Computed values

tetragonal Co2AlFe in P4/mmm | PBE | ρ: 7.211 g/cm3 | ⟨dNN⟩: 2.467 Å | average distance from Fe to its 8 nearest neighbors: 2.467 Å | average distance from Al to its 8 nearest neighbors: 2.467 Å
trigonal Cd2HgF6 in P-3m1 | r2SCAN | a: 3.857 Å | c: 9.464 Å